Calculated properties

When Ca4Al6CrO16 [I-4, tetragonal] is calculated with hybrid DFT (HSE06), the calculated band gap is 4.26 eV. When cubic sodium selenoantimonate [I-43m, cubic] is calculated with r2SCAN+rVV10, the calculated band gap is 1.36 eV.